## GaAl₂P₃ (P3m1, #156), at 4 GPa
r2SCAN results
computed VBM–CBM gap: 1.8 eV

## B1 TiC, +0.75% axial strain in the [001] direction
MEAM (force field) results
total energy per atom referenced to zero strain: 0.913 meV per atom
σ (uniaxial, tension positive): 3.574 GPa

## K₂Mg₂SbP (P4mm, #99), (1,1) superlattice
PET-OMAD-S (machine-learned potential) results
K_0: 25 GPa

## HfTiSe2Te2 (P3m1), -1% biaxial strain in the (0001) plane
optB88-vdW results
computed VBM–CBM gap: 0.0 eV

## HfZrCS (P-6m2, #187)
PET-OMAD-S (machine-learned potential) results
K_0: 165 GPa

## CsOsF6 (R-3), +3% uniaxial strain along [1-100]
r2SCAN0 results
computed VBM–CBM gap: 5.0 eV

## TiMo2Ru3 (P4/mmm)
MS-PBEl results
formation energy: -0.1 eV/atom

## Pt₂NiSi₆ (P-3m1, #164)
r2SCAN results
computed VBM–CBM gap: 0.0 eV

## Mn₂CoAl (F-43m, #216), -0.5% axial strain in the [001] direction
r2SCAN results
volume: 13 Å³/atom

## SrCaP (P2/m)
vdW-DF2 results
N(E) within ~0.4 eV of E_F: 0.537 states/eV per atom
ΔH_mix relative to Sr₂P (R-3m) and Ca₂P (R-3m): 1.252 meV per atom

## In₄Al₂PSb₅ (P3m1, #156)
r2SCAN results
ρ: 5.050 g/cm3
average nearest-neighbour interatomic distance: 2.703 Å
unit-cell parameter a: 4.450 Å
cell parameter along the c axis: 22.11 Å
average nearest-neighbor distance at the 4-coordinate In site: 2.778 Å

## ordered Cd₀.₅Zn₀.₅O (P-4m2, #115), same cell size and shape as MgZnO₂
HSE06 results
computed direct gap E_g,dir: 1.589 eV

## YScGa₂O₄Se₂ (I4mm, #107)
r2SCAN results
average high-frequency dielectric constant: 5.282
n_avg (long-wavelength limit, mean over directions): 2.298

## NiAuAl₂ (R3m, #160)
EAM (force field) results
remark: doubtful: it relaxed to a cell whose proportions differ from the given one's by over 8%; without LO-TO splitting
maximum zone-center phonon frequency (no LO-TO splitting): 271 1/cm

## BaAuAlGe2 (I4mm)
PBEsol results
elastic constant C33: 108.8 GPa
elastic constant C44: 48.34 GPa
polarization-averaged intraband plasma energy: 5.376 eV
free-carrier plasma energy in the ab plane: 5.904 eV
c-axis Drude plasma frequency: 4.120 eV
⟨ρλ⟩ (orientational average): 15.60 10⁻¹⁶ Ω m²

## Sc₂GaAl₃N₆ (P3m1, #156)
r2SCAN results
formation energy: -1.4 eV/atom